Simulation summary

1. UCo2Ni2In in Imm2: MACE-MPA-0 (machine-learned potential) lowest Γ-point phonon frequency excluding acoustic modes (imaginary reported as negative) 30.54 cm^-1
2. rhombohedral NbTaCr2C4 in R-3m: PET-OMat-S (machine-learned potential) lowest Γ-point phonon frequency excluding acoustic modes (imaginary reported as negative) 43.79 cm^-1
3. Ge7C in P-43m: DFT (LDA) lowest Γ-point phonon frequency excluding acoustic modes (imaginary reported as negative) 88.87 cm^-1
4. tetragonal La2Ni4P3 in I-4m2: DFT-HSE06 lowest Γ-point phonon frequency excluding acoustic modes (imaginary reported as negative) 82.50 cm^-1
5. HfTi3SiC2 in Cmcm: DFT-PBEsol lowest Γ-point phonon frequency excluding acoustic modes (imaginary reported as negative) 65.43 cm^-1
6. cubic Cu6PbWS8 in F-43m: PET-OMAD-S (machine-learned potential) lowest Γ-point phonon frequency excluding acoustic modes (imaginary reported as negative) 52.56 cm^-1
7. tetragonal GeSnSTe in P4/mmm: PET-MAD-S 1.6 (machine-learned potential) lowest Γ-point phonon frequency excluding acoustic modes (imaginary reported as negative) -172.5 cm^-1
8. tetragonal BaCdO2 in P4/mmm: MACE-MPA-0 (machine-learned potential) lowest Γ-point phonon frequency excluding acoustic modes (imaginary reported as negative) -166.0 cm^-1